Task: estimate the DFT (r2SCAN) result for SrTi$_{2}$O$_{5}$ in Cmcm.
Answer: wavenumber of the most intense infrared band 211 1/cm, maximum IR mode intensity 3030 km/mol, total integrated IR intensity 13319 km/mol and ω$_{LO}$,max 757 1/cm

Task: estimate the HSE06+SOC result for CaSnS$_{2}$ in P2$_{1}$/m.
Answer: intrinsic σ/τ at 600 K 0.0014 ×10¹⁸ per Ω m s and intrinsic σ/τ at 900 K 0.033 ×10¹⁸ per Ω m s

Q: What does r2SCAN+U give for the Sr 3d5/2 photoelectron line of Sr$_{2}$YbMoO$_{6}$ in P2$_{1}$/c?
A: The binding energy relative to the valence band maximum is 133.24 eV.

Task: estimate the DFT (r2SCAN) result for BaInIO$_{6}$ in P312 (600 K).
Answer: lattice component of thermal conductivity (κ$_{l}$) 2.1 W m⁻¹ K⁻¹, κ$_{lat}$ without phonon-isotope scattering 2.1 W m⁻¹ K⁻¹, lattice thermal conductivity at a crystallite size of 100 nm 1.8 W m⁻¹ K⁻¹, thermal diffusivity α (lattice only) 0.87 mm²/s, isochoric heat capacity Cv 2.37 MJ/(m³ K) and mode-heat-capacity-weighted average anharmonic linewidth as a percentage of frequency 3.4

Task: estimate the DFT (r2SCAN) result for Ba4SrF10 in I4/m (at 300 K).
Answer: cubic anharmonicity of the forces at classical thermal amplitudes as a percentage of the harmonic term 23, percent of heat-carrying phonon scattering due to four-phonon processes 7 and percentage contribution of tunneling to thermal conductivity 7

Q: What does HSE06+SOC give for valence-band holes in B-type Sc$_{2}$O$_{3}$ in C2/m?
A: The peak thermoelectric power factor per relaxation time at 300 K is 9.4 ×10¹⁰ W/(m K² s), the peak thermoelectric power factor per relaxation time at 600 K is 25 ×10¹⁰ W/(m K² s) and the peak thermoelectric power factor per relaxation time at 900 K is 37 ×10¹⁰ W/(m K² s).

Q: What does r2SCAN+SOC give for Bi$_{3}$AsTe$_{3}$ in P2$_{1}$/m (remark: The undoped crystal's own electrons and holes change the coefficient by 10 μV/K or more up to 10²⁰ per cm³ at 300 K, up to 10²¹ at 600 K and up to 10²¹ at 900 K, and the second set's often at heavier doping and lower temperature too. Those values, of which some even have their sign reversed, hang on the overlap, and on giving electrons and holes the same relaxation time. r2SCAN can close a real gap. HSE06 gives these bands no gap)?
A: The intrinsic Seebeck coefficient at 300 K is -65 uV/K, the intrinsic Seebeck coefficient at 600 K is -96 uV/K and the intrinsic Seebeck coefficient at 900 K is -106 uV/K.

Task: estimate the DFT (r2SCAN) result for Ge$_{2}$TeS in P2$_{1}$/m (remark: without LO-TO splitting).
Answer: highest phonon wavenumber at q = 0 (without LO–TO splitting) 296 1/cm

Q: What does HSE06+SOC give for Ba$_{2}$YCu$_{5}$S$_{6}$ in C2/m?
A: The intrinsic σ/τ at 900 K is 8e-05 ×10¹⁸ per Ω m s.

Q: What does HSE06+SOC give for valence-band holes in SrSbSe$_{2}$F in P4/nmm?
A: The peak thermoelectric power factor per relaxation time at 300 K is 9.4 ×10¹⁰ W/(m K² s), the peak thermoelectric power factor per relaxation time at 600 K is 17 ×10¹⁰ W/(m K² s) and the peak thermoelectric power factor per relaxation time at 900 K is 44 ×10¹⁰ W/(m K² s).

Q: What does DFT (r2SCAN) give for Sr3BN3 in P4/mmm?
A: The wavenumber of the most intense infrared band is 1697 1/cm, the maximum IR mode intensity is 2228 km/mol, the total integrated IR intensity is 6749 km/mol and the ω$_{LO}$,max is 1738 1/cm.

Q: What does DFT (r2SCAN) give for CaNb2O3(PO4)2 in C2/c (at 300 K)?
A: The lattice component of thermal conductivity (κ$_{l}$) is 3.0 W m⁻¹ K⁻¹, the κ$_{lat}$ without phonon-isotope scattering is 3.0 W m⁻¹ K⁻¹, the lattice thermal conductivity at a crystallite size of 100 nm is 2.5 W m⁻¹ K⁻¹, the thermal diffusivity α (lattice only) is 1.4 mm²/s, the isochoric heat capacity Cv is 2.15 MJ/(m³ K) and the mode-heat-capacity-weighted average anharmonic linewidth as a percentage of frequency is 2.6.

Task: estimate the HSE06+SOC result for free carriers (electrons) in La$_{2}$Ag$_{2}$O$_{2}$TeSe in P4mm.
Answer: thermopower at 300 K for a doping level of 1e+18 cm⁻³ -336 uV/K, thermopower at 300 K for a doping level of 1e+19 cm⁻³ -154 uV/K and thermopower at 300 K for a doping level of 1e+20 cm⁻³ -45 uV/K

Task: estimate the DFT (r2SCAN) result for K$_{3}$ZnH$_{5}$ in I4/mcm.
Answer: wavenumber of the most intense infrared band 603 1/cm, maximum IR mode intensity 4150 km/mol, total integrated IR intensity 9762 km/mol and ω$_{LO}$,max 1558 1/cm

Q: What does DFT (r2SCAN) give for Bi$_{2}$Mg$_{4}$O$_{9}$ in P$\bar{3}$c1 (600 K)?
A: The wavenumber below which modes carry 50% of the heat in a polycrystal with 100 nm grains is 64 1/cm and the wavenumber below which modes carry 90% of the heat in a polycrystal with 100 nm grains is 215 1/cm.

Task: estimate the r2SCAN+rVV10 result for Mg$_{2}$Al$_{2}$Se$_{3}$S$_{2}$ in P$\bar{3}$m1 (300 K).
Answer: median speed of heat-carrying phonons along the highest-κ direction 2.2 km/s and median relaxation time τ of the heat carriers in the direction of maximum thermal conductivity 14 ps

Task: estimate the DFT (r2SCAN) result for BaNd$_{2}$MnS$_{5}$ in I4/mcm (300 K).
Answer: wavenumber below which modes carry 50% of the heat in a polycrystal with 100 nm grains 48 1/cm and wavenumber below which modes carry 90% of the heat in a polycrystal with 100 nm grains 159 1/cm

Task: estimate the r2SCAN+SOC result for free carriers (electrons) in chalcopyrite MgGeSb$_{2}$ (remark: The undoped crystal's own electrons and holes change the coefficient by 10 μV/K or more up to 10¹⁸ per cm³ at 600 K and up to 10¹⁹ at 900 K, and the second set's often at heavier doping and lower temperature too. Those values hang on the gap, and on giving electrons and holes the same relaxation time. r2SCAN usually makes a gap too narrow. HSE06 gives these bands a gap of 0.87 eV).
Answer: peak thermoelectric power factor per relaxation time at 300 K 22 ×10¹⁰ W/(m K² s), peak thermoelectric power factor per relaxation time at 600 K 54 ×10¹⁰ W/(m K² s) and peak thermoelectric power factor per relaxation time at 900 K 75 ×10¹⁰ W/(m K² s)

Task: estimate the HSE06+SOC result for PtAsP in P2$_{1}$3.
Answer: intrinsic Seebeck coefficient at 600 K 124 uV/K and intrinsic Seebeck coefficient at 900 K 199 uV/K

Q: What does DFT (r2SCAN) give for Ag2Ru2O7 in C2/m?
A: The root-mean-square displacement of Ag along one axis at 298 K is 0.134 Å, the root-mean-square displacement of Ru along one axis at 298 K is 0.117 Å and the root-mean-square displacement of O along one axis at 298 K is 0.157 Å.

Q: What does r2SCAN+rVV10 give for hexagonal CdTe?
A: The rms displacement of Cd along c at 298 K is 0.157 Å, the rms thermal displacement of Cd atoms normal to the c axis at 298 K is 0.160 Å, the rms displacement of Te along c at 298 K is 0.133 Å and the rms thermal displacement of Te atoms normal to the c axis at 298 K is 0.138 Å.

Task: estimate the r2SCAN+U result for NiCr$_{2}$TiO$_{6}$ in R3.
Answer: root-mean-square displacement of Ni along one axis at 298 K 0.062 Å, root-mean-square displacement of Cr along one axis at 298 K 0.054 Å, root-mean-square displacement of Ti along one axis at 298 K 0.058 Å and root-mean-square displacement of O along one axis at 298 K 0.066 Å

Task: estimate the DFT (r2SCAN) result for cubic perovskite BaBiO$_{3}$.
Answer: formation energy -2.0 eV per atom

Q: What does r2SCAN+SOC give for FeSi$_{4}$P$_{4}$ in P1 (remark: The undoped crystal's own electrons and holes change the coefficient by 10 μV/K or more up to 10¹⁸ per cm³ at 900 K, and the second set's often at heavier doping and lower temperature too. Those values hang on the gap, and on giving electrons and holes the same relaxation time. r2SCAN usually makes a gap too narrow. HSE06 gives these bands a gap of 1.76 eV)?
A: The Seebeck coefficient S (undoped, DOS scattering, 600 K) is -1014 uV/K and the Seebeck coefficient S (undoped, DOS scattering, 900 K) is -703 uV/K.

Q: What does r2SCAN+SOC give for Zn2Sn2As3P in C2 (remark: The undoped crystal's own electrons and holes change the coefficient by 10 μV/K or more up to 10¹⁸ per cm³ at 600 K and up to 10¹⁹ at 900 K, and the second set's often at heavier doping and lower temperature too. Those values hang on the gap, and on giving electrons and holes the same relaxation time. r2SCAN usually makes a gap too narrow. HSE06 gives these bands a gap of 0.95 eV)?
A: The n$_{i}$ at 300 K is 5.5e+13 cm⁻³, the n$_{i}$ at 600 K is 3.4e+16 cm⁻³ and the n$_{i}$ at 900 K is 4.4e+17 cm⁻³.

Q: What does DFT (r2SCAN) give for Ag$_{2}$Cu$_{2}$O$_{3}$ in I4$_{1}$/amd (600 K)?
A: The lattice thermal conductivity along the a axis within a single 100 nm grain is 2.6 W m⁻¹ K⁻¹, the b-axis lattice thermal conductivity of a single 100 nm grain is 2.6 W m⁻¹ K⁻¹ and the κ$_{L}$ along c in a single 100 nm grain is 2.1 W m⁻¹ K⁻¹.

Q: What does DFT (r2SCAN) give for Nd$_{3}$BeCrS$_{7}$ in P6$_{3}$?
A: The root-mean-square displacement of Nd along one axis at 0 K is 0.037 Å, the root-mean-square displacement of Be along one axis at 0 K is 0.069 Å, the root-mean-square displacement of Cr along one axis at 0 K is 0.042 Å and the root-mean-square displacement of S along one axis at 0 K is 0.051 Å.

Task: estimate the r2SCAN+rVV10 and HSE06 result for RbCeS$_{2}$ in R$\bar{3}$m.
Answer: wavenumber of the most intense infrared band 174 1/cm, maximum IR mode intensity 1149 km/mol, total integrated IR intensity 1410 km/mol and ω$_{LO}$,max 290 1/cm

Task: estimate the HSE06+SOC result for valence-band holes in BaGa$_{4}$O$_{7}$ in C2/c.
Answer: thermopower at 600 K for a doping level of 1e+18 cm⁻³ 716 uV/K, thermopower at 600 K for a doping level of 1e+19 cm⁻³ 518 uV/K, thermopower at 600 K for a doping level of 1e+20 cm⁻³ 318 uV/K and thermopower at 600 K for a doping level of 1e+21 cm⁻³ 105 uV/K

Task: estimate the DFT (r2SCAN) result for Ti$_{3}$SiO in Cmcm.
Answer: maximum phonon energy 66 meV

Task: estimate the DFT (r2SCAN) result for BiP$_{3}$O$_{9}$ in C222$_{1}$.
Answer: total (electronic + ionic) dielectric constant 13

Task: estimate the DFT (r2SCAN) result for AgSc5S8 in F-43m.
Answer: high-frequency dielectric constant 6.62, ionic dielectric constant 7.23, RI 2.57, linear birefringence 0.000, normal-incidence reflectance below the band gap 0.194 and electronic dipole polarizability 48.1 Å³ per formula unit